Computed values

crystal  space group  system  method  remark  result
InGaZnO4 (R3m) with W on 6.25% of the In sites (7.7×10²⁰ cm⁻³)  -  crystal with Ga and Zn in separate layers, periodic array of neutral dopants, at the undoped r2SCAN lattice, site symmetry 3m, no spin-orbit coupling  r²SCAN  the same calculation in HSE06 missed its lab check; the band is ill-defined, so it's taken as rigid; dopant states pin the Fermi level, so the carrier count is an estimate  E_F − E_V 2.472 eV; increase in the optical absorption threshold energy 0.733 eV
FSG dielectric (SiOF) with [F] = 7 at.% (Si36F8O68)  -  one He atom, at one cell's bottleneck, in a ring of 9 Si and 9 O atoms, centred 1.73 Å from the nearest atom of the undisturbed glass, closest contact He to F 2.23 Å  r2SCAN+rVV10  not checked against measurements; the glass is a bond-switching model  E_TS − E_gas for permeation (TS: highest point of the easiest path through the glass, gas: free-gas reference state) 0.27 eV; bottleneck energy of the easiest diffusion path through the glass, relative to the most stable site 0.31 eV; ZPE correction to the permeation barrier 0.04 eV
a Si dangling bond (backed by three N) near the interface of Si3N4 on the polar faces of GaN  -  1.0 Å into the amorphous Si3N4 from interface 2, the N face, (000-1), of GaN against Si3N4  HSE06  one site in one model  total spin magnetic moment (q = +1) 0.00 μB; d_min of the Si atom (bond to N, q = +1) 1.722 angstrom; q_IAO(Si), charge state +1 1.46 e
reaction [CeF3(H2O)3] ⇌ [CeF3(OH)]⁻ + 2 H2O + H⁺ in aqueous solution  -  -  r2SCAN-D4/SMD//B3LYP-D4 with no outer waters and a literature proton hydration energy  the same calculation in ωB97M-V/SMD missed its lab check; the method's mean absolute error on like measurements is 4.0 log units; Ce's f orbital was held fixed, which can move it by several kJ/mol  negative base-10 logarithm of the acid dissociation constant at 25 °C 14.5
zinc-blende SiGe  -  Ge vacancy (VGe), an ordered alloy, charge -1, spin 1/2, about Cs symmetry, nucleus: Ge with 4 Si at 2.40 to 2.47 Å, 5.62 Å from the atom with the most spin  r2SCAN on HSE06 geometries  a lower, rearranged state exists; the state is in doubt; the ground state is unsure  integrated spin magnetization in the atom's Voronoi volume 0.054 electrons
O in place of one Mo atom 5.0 Å below the Si-terminated tetragonal MoSi2(112) surface  -  O relaxes off the site  RPBE on rescaled rev-vdW-DF2 geometries  the same calculation in rev-vdW-DF2 missed its lab check on pure metals  substitutional formation energy E_f (μ_O from gaseous H2O minus H2, μ_Mo from bulk solid Mo) 4.18 eV
tetragonal rutile stannic oxide  -  N at the O position paired with a H interstitial defect (N_O–H_i), charge +1, spin 1/2, about Cs symmetry, nucleus: Sn with 5 O at 2.02 to 2.24 Å and 1 N at 2.10 Å, 2.1 Å from the atom with the most spin, mean of 2 alike  DD-PBE0 on HSE06 geometries  a lower, rearranged state exists  integrated spin magnetization in the atom's Voronoi volume -0.006 electrons
non-crystalline MgSiO3  -  one H2 molecule, at one cell's bottleneck, in a ring of 2 Mg, 3 Si and 5 O atoms, centred 1.98 Å from the nearest atom of the undisturbed glass, closest contact H to O 1.96 Å  r2SCAN+rVV10  a learned potential made the glass; bonds of the glass change  length of the jump through the saddle point 4.4 angstrom; Δr_max of the glass atoms (initial to final state of the jump) 1.3 angstrom; single-hop migration barrier from the shallower site (coarser settings) 0.33 eV; saddle-point energy of that single hop relative to its lower-energy endpoint (lower-precision settings) 1.00 eV
MoF3(NH2)⁺ → F⁺ + MoF2(NH2) in the gas phase  -  -  ωB97M-V//ωB97X-D3(BJ)  not checked against measurements  D(0 K) 13.77 eV
gaseous TiOCl  -  name: chlorooxotitanium  r2SCAN-D4//ωB97X-D3(BJ)  not checked against measurements; an electronic state is unsure  anion vertical detachment energy 1.66 eV
electron ionization of gaseous TaCl(NH2) with neutral loss of TaCl to leave NH2⁺ and 2 free electrons  -  -  r2SCAN-D4//ωB97X-D3(BJ)  not checked against measurements; a ground state's spin is unsure  thermochemical threshold E_th(0 K) 15.88 eV
Ni3Si  Pm-3m  O trapped at a vacancy of Ni, O next to 1 Si and 2 Ni, including the vacancy's formation, O taken from H2O with release of H2, removed Ni referred to the pure element  r2SCAN+rVV10 on rescaled r2SCAN geometries  not checked against measurements  heat of solution without zero-point correction 3.60 eV; dissolution energy with r2SCAN zero-point correction 3.37 eV
gaseous LiH  -  name: lithium hydride  ωB97M-V//ωB97X-D3(BJ)  more diffuse functions might bind the anion more  Li 2s weight in the excess-electron MO of the relaxed anion 58 %; H 1s weight in the excess-electron MO of the relaxed anion 10 %; fraction of the relaxed anion's excess-electron orbital outside the occupied free-atom shells 32 %; excess-electron orbital RMS radius (optimised anion) 3.6 angstrom
B1 MgO with 2 substitutional Be on the Mg sublattice per 16-formula-unit supercell  -  one quasi-random cell, (111) film at -1% biaxial strain, space group P1  r2SCAN+rVV10  not checked against measurements  O weight at the valence band maximum (VBM) 0.97; O-projected weight of the conduction band edge 0.50; Mg-projected weight of the conduction band edge 0.39; Be-projected weight of the conduction band edge 0.12
δ-AuSn  P63/mmc  -  LAK  not checked against measurements  a-axis ρ₀λ figure of merit in the constant-mean-free-path approximation 10.8 ×10⁻¹⁶ Ω m²; resistivity–mean free path product for transport along c, constant-λ approximation 12.1 ×10⁻¹⁶ Ω m²; orientation-averaged ρ₀λ figure of merit in the constant-mean-free-path approximation 11.2 ×10⁻¹⁶ Ω m²
methyl-terminated amorphous SiO2 with residual OH (2.8 Si-CH3 and 1.4 OH per nm²), a model of SiOCH  -  reaction [C2H3O2]* + Ru(EtCp)(dmpd) → dmpd* + [C2H3O2]Ru(EtCp) (Ru(EtCp)(dmpd) = (2,4-dimethylpentadienyl)(ethylcyclopentadienyl)ruthenium) at a full inhibitor layer of acetic acid (bound by AcOH + OH* → C2H3O2* + H2O; 0.7 per nm²), 1.45 nm² cell  rev-vdW-DF2//r2SCAN+rVV10  not checked against measurements; one patch of a glass that a learned potential made; the slab may have a lower form  adsorbed-product state energy with respect to the isolated reactants 0.58 eV; ΔE_r for non-interacting reactants going to non-interacting products 1.97 eV
Sc-substituted m-phase Hf0.5Zr0.5O2 (P21/c) with a Sc cation fraction of 6.25% and a compensating O-vacancy fraction of 1.56%  -  clamped to the polar phase's (001) plane at +2% biaxial strain, in its own lowest orientation, one quasi-random Hf15Zr15Sc2O63 cell  r²SCAN  not checked against measurements  calculated energy gap (counting any defect levels) 3.97 eV
gallium zinc oxide (amorphous, 5 Ga per 1 Zn)  -  Zn atom (bonded to 3 O; to 4 O without the defect; 3.40 Å from the defect) at an O vacancy holding two H (charge 0; as two H on metals; the missing O was bonded to 3 Ga; nearest metals Ga at 1.6 Å, Ga at 2.0 Å, Ga at 2.1 Å, Ga at 3.5 Å and Ga at 3.5 Å)  LAK on r2SCAN geometries  such values missed their lab check; a learned potential made the glass  ⁶⁷Zn quadrupole coupling constant (C_Q) 47.4 MHz
amorphous Si3N4 with 4.3 NH2 and 4.3 NH per 100 Å² of surface  -  methoxo(methyl)bis(methylcyclopentadienyl)hafnium adsorbed on a full inhibitor layer of butanal (bound by butanal → C4H8O*; 0.9 per nm²), 1.16 nm² cell, gas at 10 Pa  transition-state theory on r2SCAN+rVV10  not checked against measurements; one patch of a glass that a learned potential made; the slab has a lower form; with estimated vibrations  log10 of the equilibrium site occupancy (fraction of sites) by the intact molecule at 250 °C, neglecting reactions -5.4
bare Ru(0001) slab  -  reaction Hf(OtBu)4 → Hf(OtBu)3* + OtBu* (Hf(OtBu)4 = tetrakis(tert-butoxo)hafnium) at a full inhibitor layer of bis(dimethylamino)dimethylsilane (bound by SiMe2(NMe2)2 → SiC6H17N2* + ½ H2; 1.9 per nm²), 1.57 nm² cell, gas at 10 Pa  transition-state theory on rev-vdW-DF2//r2SCAN+rVV10  not checked against measurements; from a constrained structure, not a true saddle; the inhibitors move aside, over an unknown barrier; with estimated vibrations  decadic logarithm of the rate coefficient in s⁻¹ for reaction out of the adsorbed state at 250 °C -29.2
Ni(EtCp) adsorbed on Ni/Si-terminated NiSi(010) (axes b < a < c)  -  -  rev-vdW-DF2  -  total net Bader charge summed over the adsorbate atoms -0.87 e; ΔWF on adsorption, 1.16 nm² per adsorbate -0.90 eV; highest harmonic vibrational frequency of the adsorbate 3107 1/cm
isolated Mo adatom on Cu(100) with 25% Ge in the top layer  -  -  r2SCAN+rVV10  the adatom is metastable, as it's lower once it enters or rearranges the surface; the added element's arrangement is assumed  ΔE for adatom–surface atom exchange -1.159 eV
anatase (titania)  -  Fe at the Ti position (FeTi), charge -1, spin 5/2, about D2d symmetry, nucleus: Ti with 6 O at 1.87 to 1.99 Å, 3.75 Å from the atom with the most spin, mean of 4 alike  PBEsol on HSE06 geometries  not checked against measurements  nuclear quadrupole coupling constant C_Q of ⁴⁷Ti -12.5 MHz
the gas-phase dissociative ionization e⁻ + MoOCl(NEt2) → MoOCl + NEt2⁺ (rearranged) + 2 e⁻  -  -  r2SCAN-D4//ωB97X-D3(BJ)  not checked against measurements; a ground state's spin is unsure  thermochemical threshold E_th(0 K) 8.53 eV